- orthorhombic ordered GaAl2O5 [No. 58], Zn replacing Ga: the study of a defect (r2SCAN, against HSE06's band edges, with one trapped carrier's self-interaction removed) ΔHf of the defect at EF = E_VBM + Eg/2 in its most favorable growth limit 0.53 eV